DFT results

NaVN2 (Fd-3m) by DFT-r2SCAN (remark: doubtful) => direction-averaged hole mass mh (harmonic mean) 0.301 m_0
BaCaMg4Sb4 (Cmme, No. 67) by DFT-HSE06 => length of lattice vector a 6.350 Å, length of lattice vector b 14.61 Å, length of lattice vector c 12.68 Å, theoretical density 4.303 g/cm^3, average nearest-neighbor distance 2.998 Å